Simulation summary

formula  space group  functional  remark  ΔEf [eV per atom]
MnCu3Te4  P-43m, no. 215  r2SCAN  doubtful  -0.20